Within PBE0-D3(BJ) on r2SCAN+rVV10 geometries, the reaction Zr-O + H2S → Zr-SH + H-O of one molecule with one Zr-O bond in ZrO$_2$ with an amorphous structure (lowest obtained in a survey of bonds of the same type) (remark: the same calculation in r2SCAN+rVV10 missed its lab check on reaction energies; a learned potential made the glass; the search is unsure in glasses with a metal) is found to have a ΔE$_{rxn}$ (vs. free molecule + empty glass, negative = favourable) of 0.03 eV.
the aqueous equilibrium [Sc(C2H5NO2)(OH)(H2O)4]²⁺ + C2H4NO2⁻ ⇌ [Sc(C2H4NO2)2(H2O)3]⁺ + 2 H2O (ligand, in any protonation state: glycinate) was studied in ωB97M-V/SMD//B3LYP-D4 with no outer waters (remark: this method missed its lab check; the method's mean absolute error on like measurements is 9.3 log units), where its log10 of the association constant at 25 °C equals 11.7 and its Δ$_r$G° at 25 °C equals -66.9 kJ/mol.